Computed values

r2SCAN run on LiScO₂ [I4₁/amd], (001) face finished: surface energy per unit area = 0.97 J/m^2
r2SCAN run on Ti₄CN₂ [Cmcm], (023) face finished: surface energy per unit area = 2.08 J/m^2
PBEsol run on PrNb₂Ir₂ [I4/mmm], (001) face finished: surface energy per unit area = 1.78 J/m^2
r2SCAN run on NaCuSe2 [Pnnm], (010) surface finished: surface energy per unit area = 0.22 J/m^2
r2SCAN run on Ir₃Sn₇ [Im3̄m], (211) face finished: surface energy per unit area = 0.74 J/m^2
r2SCAN+rVV10 run on Sc₃MoN₄ [I4̄3m], (100) face finished: surface energy per unit area = 1.66 J/m^2
r2SCAN run on Ta₄FeCu [P4/mcc], (101) face finished: surface energy per unit area = 2.79 J/m^2
r2SCAN run on Cd2Ge2As3P [C2], (101) surface finished: surface energy per unit area = 0.62 J/m^2